Calculated properties

crystal, symmetry, theory, calculated excess of the least direct gap over the band gap in LAK [eV]
CuCdAsSe4, "I-4, #82", LAK, 0.00